First-principles data

SrF2(111), reaction Sr* + 2 F* + Hdmae(g) → Sr vacancy + SrF(dmae)(g) + HF(g) (dmae = 2-dimethylaminoethoxide) at a top Sr atom (originally bonded to 7 F), 1.29 nm^2 surface supercell / rev-vdW-DF2//r2SCAN+rVV10 (remark: r2SCAN+rVV10 missed its lab check on which materials etch) / total reaction energy per atom removed: 6.51 eV
H interstitial in low-density amorphous InGaZnO4 (4.75 g/cm³), N = 168 atoms, sample 7 / HSE06 (relaxed in HSE06) + transition-state theory with r2SCAN prefactors (remark: a learned potential made the glass; the activation energy is too high, to judge by measurements) / E_a(D) of the defect (q = +1, 100–400 °C): 1.31 eV / log₁₀(D₀ / cm² s⁻¹) for charge state +1, 100–400 °C: -1.8
NiCl2·CH3CH(CH3)OH reactant complex preceding gas-phase protolysis to Ni(CH3CH(CH3)O)Cl + HCl, on the triplet surface / r2SCAN-D4//ωB97X-D3(BJ) (remark: not checked against measurements) / relative enthalpy at 298 K (vs. separated reactants): -99.1 kJ/mol
Si(100)-2×1 fully terminated by H–Si–Si–H dimers, reaction Si-H* + Si(NMe2)4 → Si-Si(NMe2)3* + HNMe2 (ligand exchange on a hydrogen-ended surface), slab area 1.18 nm² per cell / r2SCAN+rVV10 (remark: not checked against measurements) / adsorption energy prior to reaction (negative values indicate binding): -0.61 eV / reaction energy from separated reactants to separated products: 0.10 eV / energy change on going from infinitely separated reactants to surface-bound products, before any desorb: -0.31 eV / desorption energy of the gaseous byproduct: 0.41 eV
amorphous SiO2 with a surface OH density of 4.1 nm⁻², band of the rock of CH2 bonded to C and N (mixed with the rock of CH3 bonded to C; one mode per cell) at the reacting site after the step (O)2Hf(NEtMe)2* + H2O → (O)2Hf(NEtMe)(OH)* + HNEtMe (earlier: Hf(NEtMe)4 binds at O-H and loses NEtMe as HNEtMe, then the grafted group loses NEtMe as HNEtMe to another O-H), supercell cross-section 1.5 nm² / r2SCAN+rVV10 (remark: one small patch, and a learned potential made the glass; the product may have lower forms) / relative contribution of the named vibration to the band: 46 %
amorphous ternary oxide containing indium and zinc in a mole ratio of 1 to 1, In atom (bonded to 5 O at 2.09 to 2.21 Å), sample 7, generated by quenching, no defect introduced / r2SCAN with semicore states (remark: such values missed their lab check, which had only other elements; a learned potential made the glass) / C_Q(¹¹⁵In): -211 MHz
β-Si3N4(0001) terminated with 6.0 NH2 and 6.0 NH groups per nm², reaction N-H* + Sn(iPr)(NMe2)3 → N-Sn(iPr)(NMe2)2* + HNMe2 (first ligand exchange), slab area 1.50 nm² per cell / RPBE//r2SCAN+rVV10 (remark: r2SCAN+rVV10 missed its lab check on barriers) / energy barrier relative to the adsorbed reactants: 1.66 eV / ΔE‡ relative to separated reactants: 2.15 eV / transition-state energy relative to the adsorbed products: 0.14 eV
amorphous In-Ga-Zn oxide (In:Ga:Zn = 1:3:2), Ga atom (bonded to 4 O; 2.82 Å from the defect) at interstitial H (charge -1; as a hydroxyl; nearest metals Ga at 2.3 Å, Zn at 2.4 Å, Zn at 2.7 Å, In at 2.8 Å and Ga at 2.8 Å) / LAK on r2SCAN geometries (remark: such values missed their lab check; a learned potential made the glass; metals trap two of the electrons, and in HSE06 such forms are almost never as stable as charge +1; includes a lasting rearrangement of the glass) / quadrupole interaction constant C_Q of the ⁷¹Ga nucleus: -10.0 MHz
4H-SiC [P63mc], Cl on C's site next to Si on C's site, 4H polytype, charge +2, spin 1/2, on the hexagonal site of C and the quasi-cubic site of C, about Cs symmetry, nucleus: Si with 4 Si at 2.13 to 2.17 Å, part of the defect, 3.41 Å from the atom with the most spin / r2SCAN on HSE06 geometries / net spin within the atom's Voronoi cell: 0.000 electrons
titanium aluminum carbide Ti2AlC [P63/mmc], vacancy-assisted Na migration, substitutional on the Al site, paired with V_Al / PBEsol on r2SCAN geometries (remark: not checked against measurements; a structure wasn't relaxed in its final electronic state; activation energies built on it missed their lab check) / migration barrier within the (001) plane: 0.83 eV / highest transition-state energy among the impurity hops, referenced to the ground-state impurity–vacancy complex: 0.40 eV
interstitial H near the interfaces of the HfO2/SiO2 stack on Si(001), in amorphous HfO2, 2.0 Å away from interface 3, the second interface between SiO2 and HfO2, in charge state +1 bonded to 1 O, in charge state -1 to 2 Hf / HSE06 (remark: one site in one model; shallow levels aren't counted; its depth differs with its charge) / q(E_F = E_VBM), Si: 1 e / q at E_F = E_CBM of Si: -1 e
amorphous ternary oxide containing indium and gallium in a mole ratio of 1 to 1, O atom (bonded to 1 In and 2 Ga; 3.75 Å from the defect) at an O vacancy (charge +2; the missing O was bonded to 3 In; nearest metals In at 2.7 Å, In at 2.7 Å, Ga at 2.8 Å, In at 2.9 Å and In at 3.2 Å) / HSE06 on r2SCAN geometries (remark: such values missed their lab check; a learned potential made the glass) / ¹⁷O NMR quadrupolar coupling parameter C_Q: 6.33 MHz